Calculated properties

formula  case  functional  remark  tensile (+) or compressive (−) surface stress along the cell's 5.21 Å axis [N/m]  tension-positive surface stress at right angles to the cell's 5.21 Å side [N/m]  magnitude of the surface shear stress along the 5.21 Å cell edge [N/m]
unsupported (100) nanosheet comprising 6 cationic layers of m-Hf0.5Zr0.5O2 (P21/c)  layer-by-layer Hf/Zr alternation, 1 O per surface exchanged for Cl (2 Cl per O) in a 27 Å² cell  r2SCAN+rVV10  not checked against measurements  -1.48  -1.52  0.00